First-principles data

## rhombohedral InGaAl2N4 [R3m, no. 160], (0001)-plane biaxial strain: -2.4%
HSE06 hybrid DFT results
theoretical electronic band gap: 2.1 eV

## Y5RuAl4 [P4/mmm]
HSE06 hybrid DFT results
theoretical electronic band gap: 0.0 eV